Computed values

Crystal	System	Method	Remark	a_iso (73Ge, atom with the most spin, q = 0) [MHz]
interstitial H near the SiO2/Si0.5Ge0.5(001) interface, with the Si0.5Ge0.5 strained to Si	0.6 Å into the amorphous SiO2 from interface 1, bonded to 2 Si at charge +1, bonded to 1 Si at charge -1	HSE06	one site in one model; its rebonding leaves an atom further out short of a bond; this method missed its lab check	-99.7